1. H6 K3 Y1 (space group No. 14): HSE06 calculated direct band gap 4.01 eV